First-principles data

## NiPd2RuGe2(100) surface (P4/nmm), film 3.6 angstroms in thickness
GGA-PBE results
surface energy per unit area: 1.4 J m⁻²

## LiF(110) surface, film 9.9 angstroms in thickness
GGA-PBEsol results
surface energy per unit area: 0.8 J m⁻²
experiment: LiF (Fm-3m): surface energy = 0.34 J/m² (single crystal, solid-vapour)

## SnZrSr2O6(100) surface (P4/mbm), film 8.7 angstroms in thickness
r²SCAN results
surface energy per unit area: 1.3 J m⁻²

## MgGeN2(11-20) surface (P3m1), film 9.6 angstroms in thickness
r²SCAN results
surface energy per unit area: 1.2 J m⁻²

## FeNi(11-20) surface (P-6m2), film 8.8 angstroms in thickness
EAM (force field) results
surface energy per unit area: 1.8 J m⁻²

## NiCo2Ti3Si3(110) surface (Amm2), film 7.0 angstroms in thickness
r²SCAN results
remark: doubtful: it includes the strain energy of another functional's geometry
surface energy per unit area: 2.7 J m⁻²

## ordered Cd0.5Hg0.5Te(11-20) surface (P3m1), film 6.9 angstroms in thickness
AM05 results
surface energy per unit area: 0.2 J m⁻²

## ordered GaP0.5Sb0.5(11-20) surface (P3m1), film 8.1 angstroms in thickness
GGA-PBEsol results
surface energy per unit area: 0.4 J m⁻²